First-principles data

Crystal  Symmetry  Case  Theory  Real part of the complex refractive index at 193 nm from HSE06 bands  Double refraction at 193 nm calculated from HSE06 hybrid-functional bands
barium hexafluoropalladate(IV)  R-3m, No. 166  wavelength: 193  HSE06 hybrid DFT  2.01  0.204
Li₂CoFeO₄  P2/m, No. 10  wavelength: 193  HSE06 hybrid DFT  2.10  0.508
cubic zirconium oxide sulfide  -  wavelength: 193  HSE06 hybrid DFT  2.59  0.000
Ba₃Mg₂As₂F₄  I4/mmm, No. 139  wavelength: 193  HSE06 hybrid DFT  1.06  0.425
LiIn2MoF6  Fm-3m  wavelength: 193  HSE06 hybrid DFT  1.69  0.000
rock salt magnesium sulphide  Fm-3m, No. 225  wavelength: 193  HSE06 hybrid DFT  3.66  0.000
AgScO₂  P2/c, No. 13  wavelength: 193  HSE06 hybrid DFT  2.23  0.237
paraelectric LN  R-3c, No. 167  wavelength: 193  HSE06 hybrid DFT  2.41  0.262